DFT results

According to r2SCAN meta-GGA, interstitial N in Zr (P63/mmc) (most stable site, N next to 6 Zr) has a shortest N-Zr distance of 2.25 Å and a distance of N from the nearest ideal Zr site of 2.27 Å.